Calculated properties

(HCl)₂(SeCl₄) [C2/c] by r2SCAN+rVV10 → enthalpy of formation -0.55 eV/atom
RbTlSrCl6 [P-31c] by r2SCAN+rVV10 → enthalpy of formation -1.89 eV/atom
ThFePN [P4/nmm] by DFT (r2SCAN) → enthalpy of formation -1.32 eV/atom
Na₂ZnSi [Cmcm] by DFT (r2SCAN) → enthalpy of formation -0.10 eV/atom
Rb2KInCl6 [P21/c] by r2SCAN+rVV10 → enthalpy of formation -2.02 eV/atom
ZrFe₄Ge₂ [Pnnm] by DFT (r2SCAN) → enthalpy of formation -0.27 eV/atom
Ti₂Fe₃Ge₂ [R3m] by DFT (r2SCAN) → enthalpy of formation -0.25 eV/atom
C₁₁H₂₀Cl₂GeN₂ [Cc] by r2SCAN+rVV10 → enthalpy of formation -0.21 eV/atom
GeTaS₃ [Pnma] by r2SCAN+rVV10 → enthalpy of formation -0.75 eV/atom
Pd₅PtCu₆ [C2/m] by DFT (r2SCAN) → enthalpy of formation -0.10 eV/atom
Rb3Y3USe8 [R-3m] by r2SCAN+rVV10 → enthalpy of formation -1.93 eV/atom
LaPd2Au [Pmma] by DFT (r2SCAN) → enthalpy of formation -0.80 eV/atom
Cs₄US₅ [I4] by r2SCAN+rVV10 → enthalpy of formation -1.46 eV/atom
Ti2TaV2B6 [Cmmm] by DFT (r2SCAN) → enthalpy of formation -0.92 eV/atom
NiGa₂Al₆ [Immm] by DFT (r2SCAN) → enthalpy of formation -0.18 eV/atom
InGa₂Sn₄ [Cmmm] by DFT (r2SCAN) → enthalpy of formation 0.17 eV/atom